Task: estimate the harmonic transition-state theory on optB88-vdW//rev-vdW-DF2 result for adsorbed Rh(acac)(CO)$_{2}$ → adsorbed Rh(CO)$_{2}$ + adsorbed acac on Rh(211) pre-covered by CO at 7.3 nm⁻² (1.78 nm² cell, acac: acetylacetonate) (remark: the same calculation in rev-vdW-DF2 missed its lab check on clean surfaces' barriers; may be too fast, as any rise to the separated fragments isn't counted).
Answer: log10(k$_{f}$/s⁻¹) at 200 °C 6.1, log10(k$_{f}$/s⁻¹) at 300 °C 7.3, log10(k$_{f}$/s⁻¹) at 400 °C 8.2 and log₁₀ of the reaction probability per gas-surface collision at 300 °C, without blocking by the layer 0.0